Calculated properties

gas-phase dissociation furan → C4H3O (SMILES [c]1ccoc1) + H; CCSD(T)//ωB97X-D3(BJ) (remark: not checked against measurements); bond dissociation energy at 0 K 5.12 eV